DFT results

Compound & Space group & Case & expt. & Theory & Remark & Electron effective mass [electron masses] \\
\hline
AgLi$_2$Cl$_3$ & C2/m, monoclinic & - & - & BLYP & - & 0.46 \\
WSnO$_5$ & Pm, monoclinic & - & - & PBEsol & doubtful & 0.47 \\
AlInO$_3$ & P6$_3$/mmc, hexagonal & at p = 3 GPa & - & rSCAN & - & 0.30 \\
ReO3-type tungstic oxide & - & -1.5% uniaxial strain parallel to [001] & unstrained WO3 (P21/c): electron mass 0.9 m_e (298 K, approximate value) & vdW-DF-cx & doubtful & 0.22 \\
NbTaLi$_2$O$_6$ & R3, rhombohedral & - & - & PBE & doubtful & 3.24 \\
Al$_2$YLuO$_6$ & P4/mmm, tetragonal & fixed LaYAl$_2$O$_6$ cell & - & r2SCAN & - & 0.50 \\
cubic lanthanum aluminum oxide & - & +2.4% equibiaxial strain in (001) & - & r2SCAN+rVV10 & - & 0.53 \\
K2CuSb & Cmcm & -1% biaxial strain in the (001) plane & - & TASK & - & 0.51 \\
lanthanum orthoniobate (LaNbO$_4$) & P-4m2, tetragonal & - & - & PBE & doubtful & 0.64 \\
SnZn$_2$GeN$_4$ & Pc, monoclinic & -1.5% equibiaxial strain in (010) & - & GLLB-SC & - & 0.13 \\
PbBi2Nb2O9 & I4/mmm & - & - & LDA & - & 0.41 \\
InCdAlO$_4$ & R3m, rhombohedral & - & - & PBEsol & - & 0.22 \\
YGa5N6 & P-3m1 & - & - & r2SCAN & - & 0.28 \\
strontium metagermanate (SrGeO$_3$) & R32, rhombohedral & at p = 10 GPa & - & PBE & - & 0.37 \\
SiWO$_5$ & I4mm, tetragonal & - & - & PBE & doubtful & 1.04 \\
TiSi$_3$C$_4$ & P3m1, trigonal & - & - & r2SCAN & - & 0.92 \\